First-principles data

Q: What does optB88-vdW//r2SCAN+rVV10 give for the reaction HfCl4 → HfCl4* (between the inhibitors) at a full inhibitor layer of butanal (bound by butanal → C4H7O* + ½ H2; 3.8 per nm²) on bare Ru(0001) (1.57 nm² cell) (remark: not checked against measurements; the inhibitors move aside, over an unknown barrier)?
A: The reaction energy (from the separated reactants to the adsorbed products) is -2.59 eV.